Computed values

Ti₂VSi₂Ge (No. 65) / PET-MAD-S 1.6 (machine-learned potential) / lowest optical phonon at the zone centre (negative if imaginary): 32.34 cm⁻¹
AgInCl₄ (No. 82), at 3 GPa / PET-MAD-S 1.6+D3(BJ) (machine-learned potential) / lowest optical phonon at the zone centre (negative if imaginary): 37.26 cm⁻¹